First-principles data

TASK gives a-HfO2/a-SiO2 interface with a nearby oxygen vacancy (distance from interface 1 into the amorphous SiO2: 1.5 Å) (remark: one site in one model; shallow levels aren't counted) a most stable defect charge state with the Fermi energy at the amorphous HfO2 valence-band edge of 2 e and a thermodynamically stable charge state for EF at the a-HfO2 CBM of 0.00 e.